{"formula": "Hg2Be3Se3Te2", "sg": "Cm, monoclinic", "xc": "DFT (r2SCAN)", "electron effective mass [m_0]": 0.15}
{"formula": "CaB2Se4", "sg": "I4/m", "case": "on the lattice of CaB2S4", "xc": "MS2", "electron effective mass [m_0]": 0.71}